DFT results

* amorphous In-Ga oxide (In:Ga = 1:5), Ga atom (bonded to 5 O and 1 H; to 6 O without the defect; 2.13 Å from the defect) at an O vacancy holding one H (charge +1; as H on metal; the missing O was bonded to 3 Ga; nearest metals Ga at 2.0 Å, Ga at 2.1 Å, Ga at 2.2 Å, In at 3.5 Å and In at 3.7 Å): HSE06 on r²SCAN geometries (remark: such values missed their lab check; a learned potential made the glass; the sign means little, as η is near 1) gallium-71 quadrupolar coupling C_Q -12.8 MHz
* amorphous phase of In-Ga-Zn-O with 2:1:2 cation stoichiometry, Ga atom (neighbours O at 1.83, 1.94 and 1.95 Å; H at 1.55 Å; nearest metal Ga at 3.09 Å; 1.55 Å from the defect) at interstitial H (charge -1; as H on metal; nearest metals Ga at 1.6 Å, Ga at 1.9 Å, Zn at 3.1 Å, In at 3.1 Å and Ga at 3.4 Å): HSE06 on r²SCAN geometries (remark: such values missed their lab check; a learned potential made the glass; usually not the lowest form at this charge; includes a lasting rearrangement of the glass) gallium-71 quadrupolar coupling C_Q 23.5 MHz, electric-field-gradient (EFG) asymmetry η 0.88
* a-In-Ga-O (cation ratio In:Ga = 1:2), Ga atom (bonded to 4 O; 2.83 Å from the defect) at interstitial H (charge +1; as a hydroxyl; nearest metals Ga at 2.2 Å, Ga at 2.4 Å, Ga at 2.7 Å, Ga at 2.7 Å and Ga at 2.8 Å): r²SCAN (remark: such values missed their lab check; a learned potential made the glass; includes a lasting rearrangement of the glass) gallium-71 quadrupolar coupling C_Q 19.5 MHz, electric-field-gradient (EFG) asymmetry η 0.33
* amorphous phase of In-Ga-Zn-O with 4:2:3 cation stoichiometry, Ga atom (bonded to 4 O; 3.05 Å from the defect) at interstitial H (charge +1; as a hydroxyl; nearest metals In at 2.6 Å, In at 2.7 Å, In at 2.8 Å, In at 2.9 Å and Ga at 3.1 Å): HSE06 on r²SCAN geometries (remark: such values missed their lab check; a learned potential made the glass) gallium-71 quadrupolar coupling C_Q 14.5 MHz